Computed values

[rev-vdW-DF2] Cu2P7 [C2/m]: top of the phonon spectrum, neglecting LO/TO splitting = 486 cm^-1, zero-point vibrational energy = 0.050 eV/atom, vibrational contribution to the molar entropy at 298 K, per mole of formula units = 216.4 J/(mol K)